{"formula": "Sn5Co6Eu3", "sg": "Immm", "xc": "PBE+U", "net spin moment [μB per atom]": 1.1}
{"formula": "CuMnO2", "sg": "P-1", "case": "-1.5% uniaxial strain along [001]", "xc": "DFT (PBE)", "net spin moment [μB per atom]": 0.0}
{"formula": "MnPtAgGe", "sg": "F-43m", "xc": "DFT (PBEsol)", "net spin moment [μB per atom]": 1.0}
{"formula": "CoFe2Mn", "sg": "P3m1", "xc": "WC", "net spin moment [μB per atom]": 0.4}